First-principles data

| Formula | Space group | System | Functional | Result | measured |
|---|---|---|---|---|---|
| MgZnS2 | P-4m2 | - | G0W0@r²SCAN (with r²SCAN's spin-orbit coupling added) | calculated least direct gap by G0W0 with spin-orbit coupling 4.51 eV; calculated excess of the least direct gap over the band gap by G0W0 with spin-orbit coupling 0.00 eV | - |
| Nb1 Ni1 | R-3m | - | r²SCAN | bulk modulus 208 GPa | - |
| Cu6 Ge1 | R-3m | (10-10)-oriented surface | r²SCAN | surface energy 1.41 J/m² | - |
| Se3 Tb4 Zn1 | I4/mmm | - | r²SCAN | density 8.01 g/cm³; energy above competing phases 9 meV/atom; states at Fermi level 0.35 per eV per atom | - |
| Hf1 N5 Sc5 | Cm | (021)-oriented surface, sites: 2 | RPA, on RPBE's structures | adsorption energy of CO in the RPA -1.83 eV | - |
| wurtzite AlN | P6_3mc | - | r²SCAN | energy of formation -1.63 eV per atom | formation enthalpy -76.47 kcal/mol (single crystal, 298.15 K, direct nitridation calorimetry) |
| C2 Cr1 Sc1 | P6_3/mmc | (10-10)-oriented surface | r²SCAN | surface energy 1.93 J/m² | - |
| Ag1 In1 S5 Zn3 | C222_1 | - | r²SCAN | energy of formation -0.80 eV per atom | - |